WS2, sheet, +1% uniaxial strain in its plane, at right angles to a shortest lattice vector; GGA-PBE; E$_{vac}$ − E$_{CBM}$: 3.97 eV
boron nitride, ultrathin sheet; LDA; E$_{vac}$ − E$_{CBM}$: 1.53 eV
ordered Bi$_2$Se$_{1.5}$Te$_{1.5}$, ultrathin sheet, on the lattice of Bi4S3Te3; HSE; E$_{vac}$ − E$_{CBM}$: 4.52 eV
PbSnO2, sheet, +3.2% biaxial strain in its plane; GGA-PBE; E$_{vac}$ − E$_{CBM}$: 2.38 eV
Bi1 F1 S2 Sr1, ultrathin sheet; GGA-PBEsol; E$_{vac}$ − E$_{CBM}$: 4.38 eV
Ge5 S3 Se5 Sn3, ultrathin sheet; HSEsol (remark: doubtful); E$_{vac}$ − E$_{CBM}$: 3.95 eV
Bi2Sb4Te9, sheet, +1% biaxial strain in its plane; HSE06@PBE; E$_{vac}$ − E$_{CBM}$: 4.39 eV
Mo1 Se1 Te1, ultrathin sheet; r²SCAN (remark: doubtful); E$_{vac}$ − E$_{CBM}$: 4.40 eV
Ge1 S1 Se1, ultrathin sheet; MS2 (remark: doubtful); E$_{vac}$ − E$_{CBM}$: 5.82 eV
arsenic(III) telluride, ultrathin sheet, -0.75% uniaxial strain along a shortest lattice vector; PBEsol+D3(BJ); E$_{vac}$ − E$_{CBM}$: 4.06 eV
Hf1 S1 Se1, ultrathin sheet; BLYP+SOC; E$_{vac}$ − E$_{CBM}$: 4.74 eV
Al1 Cd1 In1 Se4, ultrathin sheet; GGA-PBE; E$_{vac}$ − E$_{CBM}$: 4.56 eV
molybdenum diselenide, ultrathin sheet; rSCAN; E$_{vac}$ − E$_{CBM}$: 4.11 eV
Bi1 In1 S3, ultrathin sheet, on the lattice of BiInSe3; PBE+D3(BJ) (remark: doubtful); E$_{vac}$ − E$_{CBM}$: 5.17 eV
GeSb2S4, sheet; vdW-DF-cx (remark: doubtful); E$_{vac}$ − E$_{CBM}$: 5.87 eV
S1 Te1 W1, ultrathin sheet; PW91+SOC (remark: doubtful); E$_{vac}$ − E$_{CBM}$: 3.19 eV
germanium monoselenide, ultrathin sheet, +2.4% uniaxial strain along a shortest lattice vector, other dimensions held; WC; E$_{vac}$ − E$_{CBM}$: 3.60 eV
Mo1 S5 Se1 W2, ultrathin sheet; GGA-PBEsol (remark: doubtful); E$_{vac}$ − E$_{CBM}$: 4.17 eV
Bi2ScSbTe6, sheet; GGA-PBEsol (remark: doubtful); E$_{vac}$ − E$_{CBM}$: 4.15 eV
PbTiCl3I3, sheet, +0.8% biaxial strain in its plane; PW91 (remark: doubtful); E$_{vac}$ − E$_{CBM}$: 4.80 eV
Ge2 S3 Se5 Sn2, ultrathin sheet, -2.4% biaxial strain in its plane; HSE06@PBE (remark: doubtful); E$_{vac}$ − E$_{CBM}$: 5.33 eV
As1 Br1 Zr1, ultrathin sheet, +1.2% uniaxial strain in its plane, at right angles to a shortest lattice vector; PW91 (remark: doubtful); E$_{vac}$ − E$_{CBM}$: 3.59 eV
HfSeTe, sheet; HSE; E$_{vac}$ − E$_{CBM}$: 4.64 eV
CdO, sheet, -1.2% biaxial strain in its plane; PBE+D3(BJ); E$_{vac}$ − E$_{CBM}$: 3.69 eV
Mo3 S4 Se2, ultrathin sheet, +1% biaxial strain in its plane; r²SCAN (remark: doubtful); E$_{vac}$ − E$_{CBM}$: 4.72 eV
Cl2 N2 Sn1 Zr1, ultrathin sheet, +2% biaxial strain in its plane; GGA-PBE; E$_{vac}$ − E$_{CBM}$: 5.67 eV
platinum(IV) sulfide, ultrathin sheet; GGA-PBE; E$_{vac}$ − E$_{CBM}$: 4.56 eV
SnI2, sheet, on the lattice of PbI2; LDA; E$_{vac}$ − E$_{CBM}$: 4.49 eV
ordered In$_{0.5}$Ga$_{0.5}$Se, ultrathin sheet, +1.6% uniaxial strain along a shortest lattice vector; HSE06@PBE (remark: doubtful); E$_{vac}$ − E$_{CBM}$: 3.93 eV
gold monoiodide, ultrathin sheet; r²SCAN; E$_{vac}$ − E$_{CBM}$: 2.84 eV
Zr2P2ClBr, sheet; GGA-PBEsol (remark: doubtful); E$_{vac}$ − E$_{CBM}$: 4.04 eV
S1 Se1 Sn1, ultrathin sheet; GGA-PBEsol; E$_{vac}$ − E$_{CBM}$: 5.33 eV